r2SCAN meta-GGA run on TiTa2W [Fm-3m] finished: interband part of Im ε(ω) at a photon energy of 3 eV = 17, interband part of Im ε(ω) at a photon energy of 5 eV = 17
r²SCAN+rVV10 run on Hg2TeSe [R3m] finished: interband part of Im ε(ω) at a photon energy of 0.5 eV = 4.6, interband part of Im ε(ω) at a photon energy of 0.75 eV = 3.9, interband part of Im ε(ω) at a photon energy of 1 eV = 4.0, interband part of Im ε(ω) at a photon energy of 1.25 eV = 4.1, interband part of Im ε(ω) at a photon energy of 1.5 eV = 5.5, interband part of Im ε(ω) at a photon energy of 2 eV = 11
r2SCAN meta-GGA run on Hf4PdAg [P4/mmm, #123] finished: interband part of Im ε(ω) at a photon energy of 3 eV = 17, interband part of Im ε(ω) at a photon energy of 5 eV = 8.9
r2SCAN meta-GGA run on Sr2MgZn3Si4 [P-4m2, #115] finished: interband part of Im ε(ω) at a photon energy of 3 eV = 23, interband part of Im ε(ω) at a photon energy of 5 eV = 7.2
r2SCAN meta-GGA run on Y3MgO [Pm-3m, #221] finished: interband part of Im ε(ω) at a photon energy of 0.5 eV = 19, interband part of Im ε(ω) at a photon energy of 0.75 eV = 28, interband part of Im ε(ω) at a photon energy of 1 eV = 26, interband part of Im ε(ω) at a photon energy of 1.25 eV = 17, interband part of Im ε(ω) at a photon energy of 1.5 eV = 15, interband part of Im ε(ω) at a photon energy of 2 eV = 16
r2SCAN meta-GGA run on Zr2Rh3In2 [R-3m] finished: interband part of Im ε(ω) at a photon energy of 0.5 eV = 40, interband part of Im ε(ω) at a photon energy of 0.75 eV = 36, interband part of Im ε(ω) at a photon energy of 1 eV = 30, interband part of Im ε(ω) at a photon energy of 1.25 eV = 23, interband part of Im ε(ω) at a photon energy of 1.5 eV = 17, interband part of Im ε(ω) at a photon energy of 2 eV = 19
r2SCAN meta-GGA run on Y3Ni3Ga [Cmcm, #63] finished: interband part of Im ε(ω) at a photon energy of 0.5 eV = 92, interband part of Im ε(ω) at a photon energy of 0.75 eV = 57, interband part of Im ε(ω) at a photon energy of 1 eV = 37, interband part of Im ε(ω) at a photon energy of 1.25 eV = 26, interband part of Im ε(ω) at a photon energy of 1.5 eV = 21, interband part of Im ε(ω) at a photon energy of 2 eV = 17
r2SCAN meta-GGA run on La2Ir3PtGe4 [P-4m2, #115] finished: interband part of Im ε(ω) at a photon energy of 3 eV = 12, interband part of Im ε(ω) at a photon energy of 5 eV = 9.4